Calculated properties

- Al4 Au4 Ba1 Zr1 [P4mm, no. 99]: MACE-MPA-0 (machine-learned potential) formation energy -0.5 eV per atom
- rock salt vanadium mononitride: DFT (PBEsol) formation energy -1.4 eV per atom; vs lab value: formation enthalpy -217.2 kJ/mol (298 K)
- Hf1 O4 V1 [Pc, no. 7]: RPBE (remark: doubtful: it includes the strain energy of another functional's geometry) formation energy -2.9 eV per atom
- In1 Zn2 Zr1 [P4/mmm, no. 123]: revPBE formation energy -0.3 eV per atom
- Ga1 In3 O6 [R-3, no. 148], R-3 configuration, 12% heteroatomic pairs: SevenNet-0+D3(BJ) (machine-learned potential) formation energy -1.7 eV per atom
- Co4 Fe3 Pt5 [Pmmm, no. 47]: DFT (PBE) formation energy -0.2 eV per atom
- silicon diselenide (SiSe2) [P63/mmc, no. 194]: PBEsol+D3 formation energy 0.0 eV per atom; vs lab value: SiSe2 (phase not stated): formation enthalpy -177.6 kJ/mol (single crystal, 298.15 K, fluorine combustion calorimetry)
- CaMoSe2Cl [I-4m2]: DFT (LDA) formation energy -0.9 eV per atom
- LuYSc2O6 [P4/mmm]: SevenNet-0 (machine-learned potential) formation energy -3.0 eV per atom
- Pb8 S3 Se5 [P2/m, no. 10]: DFT (PBEsol) formation energy -0.5 eV per atom
- C1 Si1 Ti2 [Pmmn, no. 59]: PET-OMat-S (machine-learned potential) formation energy -0.6 eV per atom
- Si6 Ti1 V2 [C222, no. 21]: PET-OMAD-S (machine-learned potential) formation energy -0.6 eV per atom
- Ge1 O4 Te1 [Cmmm, no. 65]: rSCAN (remark: doubtful: it includes the strain energy of another functional's geometry) formation energy -1.2 eV per atom
- Mo1 Si6 Ti1 Zr1 [P2, no. 3]: PET-MAD-S 1.6 (machine-learned potential) formation energy -0.4 eV per atom
- Ir4 Sc1 Zr1 [F-43m, no. 216]: DFT (PBE) formation energy -0.7 eV per atom
- Hf2Ti3N5 [R-3m]: PET-OMat-S (machine-learned potential) formation energy -1.8 eV per atom
- Co2 Hf1 O8 W1 [Amm2, no. 38]: r2SCAN+rVV10 (remark: not the ground state; doubtful: it includes the strain energy of another functional's geometry) formation energy -2.0 eV per atom
- Ge1 Mg2 Se6 Ti1 [R3, no. 146]: MACE-MPA-0 (machine-learned potential) formation energy -0.8 eV per atom
- PdCo2Ni [P21/m]: vdW-DF (remark: doubtful: it includes the strain energy of another functional's geometry) formation energy 0.1 eV per atom
- Al1 Mg1 Si1 [P4/nmm, no. 129]: DFT (PBEsol) formation energy 0.0 eV per atom
- cubic double perovskite ScPb2TaO6: DFT (PBEsol) formation energy -2.5 eV per atom
- Nb2CGe MAX phase [P63/mmc, no. 194]: rVV10 (remark: doubtful: it includes the strain energy of another functional's geometry) formation energy -0.5 eV per atom
- Ga1 In3 Te4 [P3m1, no. 156]: PET-OMAD-S+D3(BJ) (machine-learned potential) formation energy -0.2 eV per atom
- Hf1 Si4 Ta1 Ti2 [Pmmm, no. 47]: DFT (PBE) formation energy -0.4 eV per atom